| Compound | Case | Functional | Remark | Result |
|---|---|---|---|---|
| diamond-cubic Ge | substitutional Nb dopant, relaxed off-site Nb, interstitial–vacancy-like configuration, defect charge +1, excluding scattering by free electrons and holes | HSE06 (partly with r2SCAN force constants) + T-matrix and Boltzmann transport | the same calculation in r2SCAN missed its lab check on dopants that give free carriers; rough, as its electronic state depends on the k-points; the force constants are rough | defect concentration for a 10% reduction in lattice thermal conductivity at 300 K 5.8e+18 per cm³; defect concentration for a 50% reduction in lattice thermal conductivity at 300 K 9.5e+19 per cm³ |
| m-HfO2 | interstitial Cu, charge state +1, free-carrier scattering neglected, directionally averaged | HSE06 (partly with r2SCAN force constants) + T-matrix and Boltzmann transport | the same calculation in r2SCAN missed its lab check on dopants that give free carriers; the defect's scattering is probably a little low; the host's anharmonic force constants fit less well than usual; rough, as an atom is too loosely held to be harmonic | defect concentration for a 10% reduction in lattice thermal conductivity at 300 K 6.2e+19 per cm³ |